Computed values

HSE run on cubic SrNpF6 in Fm-3m finished: calculated band gap = 4.2 eV
HSE run on orthorhombic Rb3PbCl5 in Pnma finished: calculated band gap = 5.4 eV
HSE run on monoclinic Tl2LaCeS4 in P2/m finished: calculated band gap = 2.5 eV
r²SCAN+U run on monoclinic Li2MoOF5 in Cm finished: calculated band gap = 2.8 eV
r²SCAN run on monoclinic La2RhPdAu in P2_1/m finished: calculated band gap = 0.0 eV
HSE run on Nb2Rh2InSb in I-42d finished: calculated band gap = 0.9 eV
HSE run on trigonal CdFe2I2Br6 in P-3 finished: calculated band gap = 2.0 eV
HSE run on hexagonal K6NbAs4 in P6_3mc finished: calculated band gap = 0.0 eV
HSE run on tetragonal K2SrFeO4 in I-4 finished: calculated band gap = 3.1 eV
r²SCAN run on orthorhombic HfZr2Rh5 in Pbam finished: calculated band gap = 0.0 eV
GW (G0W0 from r²SCAN) run on SnGeO4 in Cmmm finished: calculated band gap = 3.5 eV
r²SCAN+rVV10 run on monoclinic Na2UHf2Te6 in C2/m finished: calculated band gap = 0.0 eV
HSE run on triclinic Y3Os2O10 in P-1 finished: calculated band gap = 0.1 eV
HSE run on NaAlO2 in Pna21 finished: calculated band gap = 5.7 eV
HSE run on marcasite LiO2 finished: calculated band gap = 2.2 eV
GW (G0W0 from r²SCAN) run on tetragonal Zn2TeSe in P-4m2 finished: calculated band gap = 2.3 eV [lab value: ZnSe0.5Te0.5 (alloy, F-43m): band gap = 2.12 eV]
r²SCAN run on monoclinic Ba6Pd5O15 in C2 finished: calculated band gap = 1.4 eV
HSE run on monoclinic MoBr2Cl2 in C2/m finished: calculated band gap = 1.2 eV
HSE run on RbKSb2O4 in C2 finished: calculated band gap = 3.1 eV
HSE run on orthorhombic LiCe2HO3 in Immm finished: calculated band gap = 1.9 eV
HSE run on orthorhombic KPb2F5 in Cmcm finished: calculated band gap = 5.0 eV
HSE run on BiAuOS in C2/m finished: calculated band gap = 0.3 eV
HSE run on monoclinic K3AmF7 in Cm finished: calculated band gap = 3.5 eV
r²SCAN+rVV10 run on triclinic C24H32FeN2O10 in P-1 finished: calculated band gap = 0.5 eV